When ZrO₂:(Sr,Ta) in the polar Pca2₁ phase, on 6.25% and 12.5% of cation sites respectively (stress-free, one quasi-random Zr26Ta4Sr2O64 cell, single domain, axis 1 the long one and 3 along the polarization as counted from fluorite) is calculated with DFT-HSE06 (remark: not checked against measurements), the piezoelectric constant e33 is -1.56 C/m², the piezoelectric constant e31 is -3.19 C/m², the piezoelectric constant e32 is -2.29 C/m², the piezoelectric constant e15 is -0.36 C/m² and the piezoelectric constant e24 is 0.78 C/m².
We ran DFT-r2SCAN on (Ca, Nb)-codoped w-GaN with Ca on 8.33% and Nb on 4.17% of cation sites (stress-free, one quasi-random Ga42Ca4Nb2N48 cell, single domain) (remark: not checked against measurements) and found that its piezoelectric constant e33 is 0.94 C/m², its piezoelectric constant e31 is -0.40 C/m², its piezoelectric constant e15 is -0.27 C/m² and its piezoelectric constant e31,f of a clamped film is -0.72 C/m².